Simulation summary

According to r2SCAN meta-GGA, trigonal BaCa2MgSi2O8 (P-3, trigonal) has a degree of cancellation of the positive thermal expansivity contribution by negative-γ phonon modes at room temperature (r2SCAN meta-GGA) of 0.00 %, a direction-averaged CLTE at room temperature (full QHA with r2SCAN) of 10.6 10⁻⁶/K and a mean linear CTE (300–1000 K) mismatch with 5 × 10⁻⁶/K (r2SCAN) of 6.6 10⁻⁶/K. At the r2SCAN meta-GGA level, orthorhombic CoNiSi (Pnma, orthorhombic) shows a degree of cancellation of the positive thermal expansivity contribution by negative-γ phonon modes at room temperature (r2SCAN meta-GGA) of 0.00 %, a direction-averaged CLTE at room temperature (full QHA with r2SCAN) of 10.9 10⁻⁶/K and a thermal stress coefficient on Si (CTE from r2SCAN) of 2.73 MPa/K. According to r2SCAN meta-GGA, YNi2Ga5 (Immm) has a degree of cancellation of the positive thermal expansivity contribution by negative-γ phonon modes at room temperature (r2SCAN meta-GGA) of 0.00 % and a direction-averaged CLTE at room temperature (full QHA with r2SCAN) of 15.8 10⁻⁶/K. According to r2SCAN meta-GGA, cubic Sr6Mg23 (Fm-3m, cubic) has a degree of cancellation of the positive thermal expansivity contribution by negative-γ phonon modes at room temperature (r2SCAN meta-GGA) of 0.00 %, a direction-averaged CLTE at room temperature (full QHA with r2SCAN) of 22.0 10⁻⁶/K and an estimated high-temperature thermal pressure coefficient (r2SCAN) of 1.80 MPa/K. At the r2SCAN meta-GGA level, Nb5Ge3B (P63/mcm) shows a degree of cancellation of the positive thermal expansivity contribution by negative-γ phonon modes at room temperature (r2SCAN meta-GGA) of 0.00 %, a direction-averaged CLTE at room temperature (full QHA with r2SCAN) of 7.8 10⁻⁶/K and a thermal stress coefficient on Si (CTE from r2SCAN) of 1.96 MPa/K. In the lab, CaO (Fm-3m) shows a linear thermal expansion coefficient of 13.8 10⁻⁶/K (273 to 1973 K). According to r2SCAN meta-GGA, rock-salt CaO (Fm-3m) has a degree of cancellation of the positive thermal expansivity contribution by negative-γ phonon modes at room temperature (r2SCAN meta-GGA) of 0.00 % and a direction-averaged CLTE at room temperature (full QHA with r2SCAN) of 12.2 10⁻⁶/K. At the r2SCAN meta-GGA level, monoclinic ZrNi3Ge2 (C2/m, monoclinic) shows a degree of cancellation of the positive thermal expansivity contribution by negative-γ phonon modes at room temperature (r2SCAN meta-GGA) of 1 %, a direction-averaged CLTE at room temperature (full QHA with r2SCAN) of 11.0 10⁻⁶/K and an absolute deviation of the average CLTE at room temperature from 21 × 10⁻⁶/K, calculated with r²SCAN of 10.6 10⁻⁶/K. As measured, TaN (hcp) has a linear thermal expansion coefficient of 3.6 10⁻⁶/K. At the r2SCAN meta-GGA level, WC-type tantalum nitride shows a degree of cancellation of the positive thermal expansivity contribution by negative-γ phonon modes at room temperature (r2SCAN meta-GGA) of 0.00 % and a direction-averaged CLTE at room temperature (full QHA with r2SCAN) of 4.3 10⁻⁶/K. At the r2SCAN meta-GGA level, YTi4N6 (Cmcm) shows a degree of cancellation of the positive thermal expansivity contribution by negative-γ phonon modes at room temperature (r2SCAN meta-GGA) of 0.00 % and a direction-averaged CLTE at room temperature (full QHA with r2SCAN) of 7.9 10⁻⁶/K. At the r2SCAN meta-GGA level, cubic Mg5Pd10Si16 (F-43m, cubic) shows a degree of cancellation of the positive thermal expansivity contribution by negative-γ phonon modes at room temperature (r2SCAN meta-GGA) of 0.00 % and a direction-averaged CLTE at room temperature (full QHA with r2SCAN) of 10.5 10⁻⁶/K. At the r2SCAN meta-GGA level, monoclinic Sc2Hf2N3 (C2/m, monoclinic) shows a degree of cancellation of the positive thermal expansivity contribution by negative-γ phonon modes at room temperature (r2SCAN meta-GGA) of 0.00 % and a direction-averaged CLTE at room temperature (full QHA with r2SCAN) of 6.5 10⁻⁶/K. At the r2SCAN meta-GGA level, zinc-blende Ge0.5Si0.5 shows a degree of cancellation of the positive thermal expansivity contribution by negative-γ phonon modes at room temperature (r2SCAN meta-GGA) of 11 % and a direction-averaged CLTE at room temperature (full QHA with r2SCAN) of 4.6 10⁻⁶/K.